Calculated properties

According to r2SCAN+D3(BJ), rhombohedral CdSiS3 (R-3, no. 148) has an electron effective mass m* of 0.56 m_e.
At the WC level, CsLaSeTe (R3m) shows an electron effective mass m* of 0.59 m_e.
At the r2SCAN+rVV10 level, MgPb4S5 (R3m) shows an electron effective mass m* of 0.93 m_e.
At the HSE06 hybrid DFT level, CaSO2 (Aea2) shows an electron effective mass m* of 2.20 m_e.